Simulation summary

Formula & Space group & Theory & Result \\
\hline
InGa$_3$BSb$_5$ & R3m & PET-MAD-S 1.6 (machine-learned potential) & cell volume per atom 28 Å3/atom \\
magnesium mercury beryllium telluride MgHg$_2$Be$_2$Te$_5$ & I$\bar{4}$m2 & PET-OMat-S (machine-learned potential) & cell volume per atom 30 Å3/atom \\
Al$_4$NAs$_2$Sb & R3m & r2SCAN & cell volume per atom 21 Å3/atom \\
lithium manganese iodide LiMnI$_4$ & P2/m & HSEsol & net spin moment 0.7 μ_B/atom \\